Calculated properties

gaseous BHBr2, name: dibromoborane / ωB97M-V//ωB97X-D3(BJ) / E(cation, optimized) − E(cation, neutral geometry) -0.40 eV / anion energy change on optimisation from the neutral molecule's geometry -0.35 eV
gaseous GaCl(OMe), name: chloro(methoxo)gallium / ωB97M-V//ωB97X-D3(BJ) / E(cation, optimized) − E(cation, neutral geometry) -1.12 eV / anion energy change on optimisation from the neutral molecule's geometry -0.68 eV
gaseous GaMe2(OH2), name: aquadimethylgallium / ωB97M-V//ωB97X-D3(BJ) / E(cation, optimized) − E(cation, neutral geometry) -1.37 eV / anion total energy change from the neutral's equilibrium geometry to its own (a weakly bound complex of fragments) -0.81 eV
gaseous LuOCl, name: chlorooxolutetium / ωB97M-V//ωB97X-D3(BJ) / E(cation, optimized) − E(cation, neutral geometry) -0.51 eV / anion energy change on optimisation from the neutral molecule's geometry -0.11 eV
gaseous MoOS, name: oxosulfidomolybdenum / ωB97M-V//ωB97X-D3(BJ) / E(cation, optimized) − E(cation, neutral geometry) -0.17 eV / anion energy change on optimisation from the neutral molecule's geometry -0.28 eV
gaseous Si(OSiH3), name: (siloxo)silicon / ωB97M-V//ωB97X-D3(BJ) / E(cation, optimized) − E(cation, neutral geometry) -0.48 eV / anion energy change on optimisation from the neutral molecule's geometry -0.19 eV
gaseous ScF3, name: scandium trifluoride / ωB97M-V//ωB97X-D3(BJ) / E(cation, optimized) − E(cation, neutral geometry) -1.18 eV / anion energy change on optimisation from the neutral molecule's geometry -0.20 eV
gaseous RhO, name: rhodium monoxide / ωB97M-V//ωB97X-D3(BJ) / E(cation, optimized) − E(cation, neutral geometry) -0.10 eV / anion energy change on optimisation from the neutral molecule's geometry 0.00 eV
gaseous As(NH2)3, name: triaminoarsine / ωB97M-V//ωB97X-D3(BJ) / E(cation, optimized) − E(cation, neutral geometry) -0.75 eV
gaseous BH2(NMe2), name: (dimethylamino)borane / ωB97M-V//ωB97X-D3(BJ) / E(cation, optimized) − E(cation, neutral geometry) -0.36 eV
gaseous GeH2I, name: iodogermyl radical / ωB97M-V//ωB97X-D3(BJ) / E(cation, optimized) − E(cation, neutral geometry) -0.85 eV / anion energy change on optimisation from the neutral molecule's geometry -0.82 eV
gaseous GeMe3(OSiH3), name: trimethyl(siloxy)germane / ωB97M-V//ωB97X-D3(BJ) / E(cation, optimized) − E(cation, neutral geometry) -0.70 eV
gaseous CF3SF5, name: trifluoromethylsulfur pentafluoride / ωB97M-V//ωB97X-D3(BJ) / energy change of the cation on relaxation from the neutral geometry (cation consists of weakly bound fragments) -3.34 eV
gaseous PbMe4, name: tetramethyllead / ωB97M-V//ωB97X-D3(BJ) / E(cation, optimized) − E(cation, neutral geometry) -1.07 eV
gaseous C2H2, name: acetylene / ωB97M-V//ωB97X-D3(BJ) / E(cation, optimized) − E(cation, neutral geometry) -0.11 eV
gaseous Sb(CF3), name: (trifluoromethyl)antimony / ωB97M-V//ωB97X-D3(BJ) / E(cation, optimized) − E(cation, neutral geometry) -0.20 eV / anion energy change on optimisation from the neutral molecule's geometry -0.08 eV
gaseous [InCl3]2, name: indium trichloride dimer / ωB97M-V//ωB97X-D3(BJ) / E(cation, optimized) − E(cation, neutral geometry) -1.56 eV / anion energy change on optimisation from the neutral molecule's geometry -1.51 eV
gaseous MoMeF3, name: trifluoro(methyl)molybdenum / ωB97M-V//ωB97X-D3(BJ) / E(cation, optimized) − E(cation, neutral geometry) -0.44 eV / anion energy change on optimisation from the neutral molecule's geometry -0.97 eV
gaseous Ti(OtBu)2, name: bis(tert-butoxo)titanium / ωB97M-V//ωB97X-D3(BJ) / E(cation, optimized) − E(cation, neutral geometry) -0.26 eV / anion energy change on optimisation from the neutral molecule's geometry -0.05 eV
gaseous AsO, name: arsenic monoxide / ωB97M-V//ωB97X-D3(BJ) / E(cation, optimized) − E(cation, neutral geometry) -0.10 eV / anion energy change on optimisation from the neutral molecule's geometry -0.11 eV
gaseous IrH(CO)2, name: dicarbonylhydridoiridium / ωB97M-V//ωB97X-D3(BJ) / E(cation, optimized) − E(cation, neutral geometry) -0.49 eV / anion energy change on optimisation from the neutral molecule's geometry -0.29 eV
gaseous TeHCl, name: chlorohydridotellurium / ωB97M-V//ωB97X-D3(BJ) / E(cation, optimized) − E(cation, neutral geometry) -0.06 eV / anion energy change on optimisation from the neutral molecule's geometry -1.05 eV
gaseous TaH2, name: tantalum dihydride / ωB97M-V//ωB97X-D3(BJ) (remark: a ground state's spin is unsure) / E(cation, optimized) − E(cation, neutral geometry) -0.16 eV
gaseous GeH3(SMe), name: (methanethiolato)germane / ωB97M-V//ωB97X-D3(BJ) / E(cation, optimized) − E(cation, neutral geometry) -0.24 eV
gaseous Si(O)HBr, name: bromohydridooxosilicon / ωB97M-V//ωB97X-D3(BJ) (remark: the ion is at best metastable) / E(cation, optimized) − E(cation, neutral geometry) -0.47 eV
gaseous CrO2HEt, name: ethylhydridodioxochromium / ωB97M-V//ωB97X-D3(BJ) / positive-ion energy change on relaxing from the neutral's geometry (ion undergoes rearrangement) -3.92 eV / anion energy at the rearranged equilibrium geometry minus that at the neutral geometry -1.80 eV
gaseous MoF4(NH2), name: amidotetrafluoromolybdenum / ωB97M-V//ωB97X-D3(BJ) / E(cation, optimized) − E(cation, neutral geometry) -0.38 eV / anion energy change on optimisation from the neutral molecule's geometry -0.61 eV
gaseous InHI2, name: hydridodiiodoindium / ωB97M-V//ωB97X-D3(BJ) / E(cation, optimized) − E(cation, neutral geometry) -0.61 eV / anion energy change on optimisation from the neutral molecule's geometry -1.20 eV
gaseous V(NH2), name: amidovanadium / ωB97M-V//ωB97X-D3(BJ) / E(cation, optimized) − E(cation, neutral geometry) -0.04 eV / anion energy change on optimisation from the neutral molecule's geometry -0.02 eV
gaseous Pt(CO)2(CNMe), name: dicarbonyl(methyl isocyanide)platinum / ωB97M-V//ωB97X-D3(BJ) / E(cation, optimized) − E(cation, neutral geometry) -1.05 eV / anion energy change on optimisation from the neutral molecule's geometry -0.31 eV
gaseous MoH(CO), name: carbonylhydridomolybdenum / ωB97M-V//ωB97X-D3(BJ) / E(cation, optimized) − E(cation, neutral geometry) -0.88 eV
gaseous BaI2, name: barium diiodide / ωB97M-V//ωB97X-D3(BJ) / positive-ion energy change on relaxing from the neutral's geometry (ion undergoes rearrangement) -1.10 eV / anion energy change on optimisation from the neutral molecule's geometry -0.16 eV